Computed values

Within DFT (LDA), ordered Ge0.5Si0.5O2 (Cmmm) (remark: doubtful: it includes the strain energy of another functional's geometry) is found to have a ΔE vs. P-421m order of 4.806 meV atom⁻¹.